Calculated properties

Q: What does HSE06-D3(BJ) on r2SCAN+rVV10 geometries give for the ML MoSe2/ML In2S3 vdW heterostructure (In2S3 in the polar α-In2Se3 phase) (2×2 on √3×√3 cells, rotated by 30°, the polar layer strained to fit, as the polar layer's dipole switches from away from MoSe2 to toward it) (remark: not checked against measurements)?
A: The change in the electrostatic potential step (vacuum above minus below) is 3.316 V.